Calculated properties

DD-PBE0 on HSE06 geometries run on ordered Hf0.5Zr0.5O2 (Pc, No. 7), Ti_Hf–F_O center, polar orthorhombic phase, Hf and Zr in alternate (001) planes, charge -1, spin 1, on the O site with 2 Hf and 1 Zr at a mean 2.11 Å, about C1 symmetry, nucleus: Ti with 6 O at 2.16 to 2.40 Å and 1 F at 2.19 Å, part of the defect and with the most spin (remark: transition-metal guests' couplings missed their lab check; the orbital term is left out, and may be large) finished: A_dip(⁴⁷Ti) (A∥ = A_iso + 2A_dip) = -2.41 MHz